{"compound": "CaAgBi", "space_group": "Pnma, #62", "method": "r2SCAN+D3(BJ)-ATM", "formation enthalpy [eV per atom]": -0.6}
{"compound": "YBiSe", "space_group": "P4/nmm, #129", "method": "DFT (r2SCAN)", "formation enthalpy [eV per atom]": -1.4}
{"compound": "AgZn2GaS4", "space_group": "I-42m", "method": "DFT (PBEsol)", "formation enthalpy [eV per atom]": -0.7}
{"compound": "Ti8GaC4", "space_group": "I4/m", "method": "DFT (LDA)", "remark": "doubtful: it includes the strain energy of another functional's geometry", "formation enthalpy [eV per atom]": -0.8}
{"compound": "MgMoSe4", "space_group": "P2/c, #13", "method": "AM05", "formation enthalpy [eV per atom]": -0.5}
{"compound": "CdZn4S2Te3", "space_group": "Cm, #8", "method": "hybrid DFT (HSE06)", "formation enthalpy [eV per atom]": -0.7}
{"compound": "Y5Bi4Te", "space_group": "I4/m, #87", "method": "PET-OMat-S (machine-learned potential)", "formation enthalpy [eV per atom]": -1.0}
{"compound": "silicon telluride", "space_group": "P-31m, #162", "system": "sheet, 1 ML", "method": "rVV10", "formation enthalpy [eV per atom]": 0.2}
{"compound": "MgRh2Al", "space_group": "P4/mmm, #123", "method": "PET-OMAD-S (machine-learned potential)", "formation enthalpy [eV per atom]": -0.8}
{"compound": "Ag5Sn", "space_group": "Cmmm, #65", "method": "DFT (PBEsol)", "formation enthalpy [eV per atom]": 0.0}
{"compound": "karelianite (vanadium(III) oxide)", "method": "hybrid DFT (HSE06)", "remark": "doubtful: it includes the strain energy of another functional's geometry", "formation enthalpy [eV per atom]": -2.8, "experimental value": "formation enthalpy = -290 kcal/mol, or -2.52 eV/atom (298 K)"}
{"compound": "lithium indium selenide", "space_group": "I41/amd, #141", "method": "DFT (r2SCAN)", "remark": "doubtful: it includes the strain energy of another functional's geometry", "formation enthalpy [eV per atom]": -1.0}
{"compound": "CdH2F4", "space_group": "Fddd, #70", "method": "hybrid DFT (HSE06)", "formation enthalpy [eV per atom]": -2.0}
{"compound": "Sc2Pt7RhIn6", "space_group": "Pm", "method": "hybrid DFT (HSE06)", "formation enthalpy [eV per atom]": -0.8}
{"compound": "V4Cr4Mo", "space_group": "Cm, #8", "method": "DFT (r2SCAN)", "remark": "doubtful: the reference from which the result counts may be unsound", "formation enthalpy [eV per atom]": 0.0}
{"compound": "ZrTaO4", "space_group": "P21/c, #14", "method": "DFT (PBEsol)", "formation enthalpy [eV per atom]": -3.0}